* Rb2ZnI3Cl (Immm): DFT-PBEsol lowest zone-center optical phonon frequency (negative if imaginary) -47.31 cm⁻¹, ε_∞ (isotropic average) 3.962, isotropically averaged refractive index n(λ → ∞) 1.990
* PbSnZn₂Mg₂O₈ (#12), in the Mg₂Zn₂SnGeO₈ lattice: DFT-PBEsol (remark: without LO-TO splitting) highest-frequency Γ mode without LO–TO splitting 673 cm⁻¹
* InNaAg₂Br₄ (#10): DFT-r2SCAN lowest zone-center optical phonon frequency (negative if imaginary) 25.52 cm⁻¹
* HfSc₂O₅ (#15), in the Lu₂HfO₅ lattice: HSE06+BSE E_b (lowest direct exciton) 0.716 eV, E_X (lowest bright state) 5.153 eV, n at 589 nm including e–h interaction 2.129
* CuC₄N₂H₄Cl₂ (#12), external pressure of 6 GPa: rVV10 total magnetic moment per atom 0.08 Bohr magnetons per atom
* MoRhAl (Imm2), on the lattice of MoRhCu: r2SCAN-L density of electronic states g(E) within roughly 0.2 eV on either side of the Fermi level 0.642 states/eV per atom, ⟨v_F⟩ 3.945 10⁵ m/s
* Bi₂CaSrBa₂Br₂ (#160): PET-MAD-S 1.6 (machine-learned potential) volume per atom 41.1 A^3/atom
* NbPdGa (P-6m2): DFT-r2SCAN resistivity–mean free path product in the basal plane 25.42 10⁻¹⁶ Ω m², ρλ along the c-axis 11.79 10⁻¹⁶ Ω m²